First-principles data

Q: What does HSE06 give for a (11-20)-oriented surface of TiTaCN (space group R3m, no. 160) (d_slab = 9.2 Å) (remark: doubtful: it includes the strain energy of another functional's geometry)?
A: The specific surface energy is 3.07 J m⁻².

Q: What does optB88-vdW give for a (010)-oriented surface of Tl₂PdClBr₃ (space group Amm2, no. 38) (d_slab = 15.2 Å)?
A: The ionisation energy is 5.27 eV.

Task: estimate the r²SCAN result for Sb substituting for Si in Fe5Ga2Si (space group I4/mmm) (1 in 4) (remark: doubtful: it relaxed to a cell whose proportions differ from the given one's by over 8%).
Answer: density of states N(E) averaged over approximately EF ± 0.4 eV 0.669 states/eV per atom, spin polarization ratio near the Fermi energy -49.89 %, net spin magnetisation per cell 47.25 μ_B and highest spin moment of any atom 2.825 μ_B

Q: What does r2SCAN+D3(BJ)-ATM give for a (001)-oriented surface of KAuS₃ (space group C2/c, no. 15) (d_slab = 3.4 Å)?
A: The ionisation energy is 5.24 eV.

Task: estimate the GGA-PBEsol result for ordered Rb₀.₂K₀.₈F (space group C2/m, no. 12).
Answer: GH 17.13 GPa, Hill Young's modulus EH 43.59 GPa, Voigt-Reuss-Hill Poisson ratio ν_VRH 0.272, polycrystalline P-wave velocity 4.351 km s⁻¹ and shear sound speed (polycrystalline) 2.435 km s⁻¹

Q: What does r2SCAN+rVV10 give for a (11-20)-oriented surface of KZnP (space group P6₃/mmc, no. 194) (d_slab = 6.1 Å)?
A: The ionisation energy is 4.11 eV.

Task: estimate the LDA result for Ge substituting for C (site 1 of 2) in Ta4InC3 (space group P63/mmc) (16.7% Ge).
Answer: density of states N(E) averaged over approximately EF ± 0.4 eV 0.414 states/eV per atom

Q: What does rMS-RPBEl give for a (100)-oriented surface of SrZnGa₂Sn (space group Imm2, no. 44) (d_slab = 4.5 Å) (remark: doubtful: it includes the strain energy of another functional's geometry)?
A: The specific surface energy is 0.59 J m⁻².

Task: estimate the TM result for the (110) surface of thortveitite-type Sc2Ge2O7 (space group C2/m) (15.4 Å film).
Answer: electron affinity χ 3.18 eV

Task: estimate the HSE06 result for a (10-10)-oriented surface of Sr₃PtGa₃Ge₂ (space group P-62m, no. 189) (d_slab = 12.4 Å).
Answer: WF 2.70 eV

Q: What does SCAN+rVV10 give for neutral Al on the As site in ordered In₀.₂Al₀.₈As₀.₂Sb₀.₈ (space group R3m, no. 160) (70 atoms per supercell) (remark: doubtful: the moment doesn't fit the electron count, so bands are partly filled on this k-mesh)?
A: The computed HOMO-LUMO energy gap ΔEHL is 0.000 eV.

Q: What does GGA-PBEsol give for an In atom occupying a Zn lattice site in Sc₂Rh₄ZnSn (space group R-3m, no. 166) (1 out of 4)?
A: The energy of substitution is 0.01 eV.